Computed values

YCuSeS (P3m1) by r²SCAN -> main component Vzz of the EFG tensor at Y 2.50 ×10²¹ V/m², EFG asymmetry (Y) 0.00, main component Vzz of the EFG tensor at Cu -1.70 ×10²¹ V/m², EFG asymmetry (Cu) 0.00, Cu quadrupolar coupling constant CQ (absolute value) 9.05 MHz, highest ν_NQR(Cu) 4.53 MHz
TlAcTa2O7 (P4/mmm) by r²SCAN -> closest Ta–O contact distance 1.78 Å, closest Ac–O contact distance 2.75 Å, closest Tl–O contact distance 3.13 Å
Gd5Po2O10Cl3 (#12), 155Gd Mössbauer spectrum by r²SCAN -> mean IS (vs. SmPd3 source) 0.54 mm/s
In2CrZr2S6 (#12) by r²SCAN shifted to the HSE06 gap -> refractive index in the long-wavelength limit 3.35, ε∞ 11.2, n(589 nm) 3.06, birefringence in the long-wavelength limit 0.472, refractive-index anisotropy at 589 nm 0.689, photon energy at which the direct absorption coefficient reaches 1 μm⁻¹ 1.02 eV
Cr2TiTe4 (Cm) by r²SCAN -> main component Vzz of the EFG tensor at Ti -2.45 ×10²¹ V/m², EFG asymmetry (Ti) 0.52, Ti quadrupolar coupling constant CQ (absolute value) 14.6 MHz, highest ν_NQR(Ti) 3.05 MHz
KLiMgS2 (#12) by r²SCAN -> n(K 3p) per atom summed over filled states 6.0, barycentre of the filled part of the K 3p band referenced to the valence band edge Ev -12.82 eV, n(S 3p) per atom summed over filled states 5.4, barycentre of the filled part of the S 3p band referenced to the valence band edge Ev -1.04 eV
Rb3Pr3P4S16 (#2) by r²SCAN+rVV10 -> closest P–S contact distance 2.01 Å, closest Pr–S contact distance 2.84 Å, closest Rb–S contact distance 3.29 Å
ZrVMn4 (#160) by r²SCAN -> color coordinate L* 80, a* value 0.00, CIE b* 4, chroma C* 4